| Crystal | Space group | Theory | Result | lab value |
|---|---|---|---|---|
| thiospinel ZnCr2S4 | - | r²SCAN | isotropic Poisson's ratio 0.289; elastic constant C11 144 GPa; elastic constant C12 71.6 GPa; elastic constant C13 71.6 GPa; elastic constant C33 144 GPa | - |
| MgAl2O4 spinel | No. 227 | vdW-DF3-opt2 | E_f -3.21 eV per atom | formation enthalpy -2288 kJ/mol (spinel, 298 K) |